At the r²SCAN level, orthorhombic CaCu2In intermetallic [Pnma, #62] shows a R at λ = 450 nm of 59 %, a R at λ = 550 nm of 66 %, a R at λ = 633 nm of 66 % and a R at λ = 650 nm of 66 %. According to r²SCAN, Pd3AuSb6Te2 [R-3] has a R at λ = 450 nm of 60 %, a R at λ = 550 nm of 61 %, a R at λ = 633 nm of 61 % and a R at λ = 650 nm of 60 %.